Calculated properties

We ran transition-state theory on HSE06-D3(BJ)//r2SCAN+rVV10 on the etch step (*CH2)2(*O)SiF + HF(g) → (*CH2)(*O)SiF2 + *CH3 (HF breaking the Si-C back bond; CH2 in place of two of the site's O neighbours) on hydroxylated α-cristobalite SiO₂(101) surface with a single-silanol density of 4.9 OH/nm² (A = 1.63 nm² per surface cell) (remark: r2SCAN+rVV10 missed its lab check on barriers) and found that its log10 of the rate of crossing the barrier in s⁻¹ (from the gas at 1 Torr, per free site, 25 °C) is -25.2, its log10 of the rate of crossing the barrier in s⁻¹ (from the gas at 1 Torr, per free site, 250 °C) is -13.3, its log10 of the rate of crossing the barrier in s⁻¹ (from the gas at 1 Torr, per free site, 600 °C) is -7.0, its log10 of the rate constant of crossing the barrier in s⁻¹ (from the adsorbed state, 25 °C) is -25.1, its log10 of the rate constant of crossing the barrier in s⁻¹ (from the adsorbed state, 250 °C) is -9.1 and its log10 of the rate constant of crossing the barrier in s⁻¹ (from the adsorbed state, 600 °C) is -0.6.
When the etch step (*Si)2(*SiH)SiH + H2(g) → (*Si)2SiH2 + *SiH2 (H2 breaking the Si-Si dimer bond) on Si(100)-(2×1) passivated with one H per dimer atom (two per dimer) (A = 1.18 nm² per surface cell) is calculated with transition-state theory on rev-vdW-DF2//r2SCAN+rVV10 (remark: r2SCAN+rVV10 missed its lab check on barriers), the log10 of the rate of crossing the barrier in s⁻¹ (from the gas at 1 Torr, per free site, 25 °C) is -36.4, the log10 of the rate of crossing the barrier in s⁻¹ (from the gas at 1 Torr, per free site, 250 °C) is -18.7 and the log10 of the rate of crossing the barrier in s⁻¹ (from the gas at 1 Torr, per free site, 600 °C) is -9.3.
We ran transition-state theory on rev-vdW-DF2//r2SCAN+rVV10 on the reaction Si2H6(g) → SiH3* + SiH3* (dissociative adsorption; SiH3 goes to the Si atom and SiH3 to the Ge atom) at the two atoms of one dimer (bare Si and bare Ge) on Si(001)-(2×1):H surface, apart from the reacting sites (lateral cell area of 2.36 nm²) (remark: r2SCAN+rVV10 missed its lab check on barriers) and found that its log10 of the rate of crossing the barrier in s⁻¹ (from the gas at 1 Torr, per free site, 400 °C) is -0.6, its log10 of the rate of crossing the barrier in s⁻¹ (from the gas at 1 Torr, per free site, 600 °C) is -0.1, its log10 of the rate of crossing the barrier in s⁻¹ (from the gas at 1 Torr, per free site, 800 °C) is 0.3, its log10 of the rate of crossing the barrier in s⁻¹ (from the gas at 1 Torr, per free site, 1000 °C) is 0.6, its log10 of the rate constant of crossing the barrier in s⁻¹ (from the adsorbed state, 400 °C) is 6.6 and its log10 of the rate constant of crossing the barrier in s⁻¹ (from the adsorbed state, 600 °C) is 7.9.